Calculated properties

formula  case  functional  remark  Bader charge of the Zn atom [e]  total Bader charge of the ligands [e]  outward displacement of the Zn atom [Å]  length of the Zn atom's shortest bond to the surface [Å]  number of the Zn atom's remaining bonds to the surface
ZnF₂(110) surface  top Zn atom (originally bonded to 5 F) carrying 2 NMe3, 1.65 nm² supercell  r2SCAN+rVV10  a state may be metastable  1.37  0.32  2.45  1.95  3